Within r2SCAN, CsRb2Na3As2 [R-3m] is found to have an electron effective mass m* of 0.14 m_0.